Computed values

When Hg5Cu in P4/mmm is calculated with DFT-r2SCAN, the minimum optical phonon frequency ω_min at the Γ point (imaginary modes negative) is -25.92 cm⁻¹. We ran DFT-PBEsol on NbWTiC3 in Amm2 and found that its minimum optical phonon frequency ω_min at the Γ point (imaginary modes negative) is 108.3 cm⁻¹. When hafnium tungstate in P-3m1 (biaxially strained by +0.8% in the (0001) plane) is calculated with HSE06+D3, the minimum optical phonon frequency ω_min at the Γ point (imaginary modes negative) is 54.83 cm⁻¹. We ran DFT-r2SCAN on scandium aluminate in P21/m (biaxially strained by -1.5% in the (100) plane) and found that its minimum optical phonon frequency ω_min at the Γ point (imaginary modes negative) is 121.7 cm⁻¹, its direction-averaged optical dielectric constant is 3.318 and its directionally averaged long-wavelength refractive index is 1.822. When scandium dioxide in C2/m (-1.5% uniaxial strain parallel to [100]) is calculated with PET-OMat-S+D3(BJ) (machine-learned potential), the minimum optical phonon frequency ω_min at the Γ point (imaginary modes negative) is 188.9 cm⁻¹. When In2Al2N3As in Pmm2 is calculated with DFT-r2SCAN, the minimum optical phonon frequency ω_min at the Γ point (imaginary modes negative) is 73.61 cm⁻¹. We ran DFT (LDA) on Li4HF3 in Pm-3m and found that its minimum optical phonon frequency ω_min at the Γ point (imaginary modes negative) is 247.3 cm⁻¹. When Mg2Zn3S3Te2 in R3m is calculated with DFT-PBEsol, the minimum optical phonon frequency ω_min at the Γ point (imaginary modes negative) is 27.33 cm⁻¹.